According to r2SCAN+rVV10, the (2 2 1) surface plane of BiMg2O2(AsO4) in Cmcm, orthorhombic has an E_surf of 0.98 J/m2.